Computed values

At the HSE06 level, Cu3Sn (space group #194) (+2% biaxial strain parallel to (0001)) shows an electronic DOS in a window of about ±0.2 eV centered on the Fermi energy of 0.221 states/eV per atom and an average of the two in-plane principal stresses (tension taken as positive) of 3.260 GPa.

Measurements on unstrained Mn3Si (DO3, Fm-3m) find an ordered moment of 1.72 μB (for Mn, B site). According to AM05, Mn3Si (space group Fm-3m) (-2.4% uniaxial strain along [001]) has an electronic DOS in a window of about ±0.2 eV centered on the Fermi energy of 1.105 states/eV per atom, an avg. Fermi velocity v_F of 1.731 10⁵ m/s, a spin polarisation near the Fermi level of 62.17 %, a largest on-site spin moment of 1.982 μ_B, a strain energy of 4.019 meV/atom and a uniaxial stress σ (positive in tension) of -4.714 GPa.

At the LDA level, SnNiSb (space group #216) shows an electronic DOS in a window of about ±0.2 eV centered on the Fermi energy of 0.607 states/eV per atom, an avg. Fermi velocity v_F of 6.760 10⁵ m/s, an elastic constant C11 of 158.5 GPa, an elastic constant C12 of 66.87 GPa and an elastic constant C44 of -7.53 GPa.

According to TM, Au5Ag (space group #189) has an electronic DOS in a window of about ±0.2 eV centered on the Fermi energy of 0.293 states/eV per atom.